Computed values

Formula  Symmetry  Theory  Magnetic moment per atom [Bohr magnetons per atom]
Ba<sub>2</sub>CaTi<sub>3</sub>O<sub>9</sub>  Amm2  r²SCAN  0.00
LuNiSi<sub>2</sub>  Cmcm  r²SCAN  0.00
NaCaNi<sub>2</sub>N<sub>2</sub>  P-4m2  r²SCAN  0.00
Cs<sub>2</sub>AuCl  P4/mmm  r²SCAN+rVV10  0.00
KSn<sub>2</sub>F<sub>5</sub>  P3  r²SCAN  0.00
AgI  Fm-3m  r²SCAN+rVV10  0.00
CrSCl  Pmn2<sub>1</sub>  r²SCAN+rVV10  1.00
MnBr<sub>3</sub>  R3  r²SCAN+U+rVV10  1.00